First-principles data

LDA run on AuSnInSe3 (#63) finished: calculated widest gap near the Fermi level = 0.281 eV, calculated gap between filled and empty levels = 0.281 eV